Computed values

With r²SCAN+rVV10, we obtain for the reaction S-S + H2O → S-OH + H-S of one molecule with one S-S bond in amorphous phase of GeS2 (at one 2.05 Å bond picked as typical, with the attacked S bonded to 1 S and 1 Ge, and the leaving S to 1 S and 1 Ge at an angle of 101° to the bond, in the product) (remark: a learned potential made the glass) a Bader effective charge of the S being attacked of 0.23 e, a Bader charge q(S) of the leaving atom of -0.32 e, a Bader charge of the oxygen from the molecule of -1.15 e and a q_Bader(transferred H) of 0.03 e.
Calculations on interstitial K in BN in F-43m with r2SCAN (remark: the guest may have taken a host atom's site; this charge state isn't settled) yield a nearest-neighbor K-N distance (charge state -2) of 2.01 Å.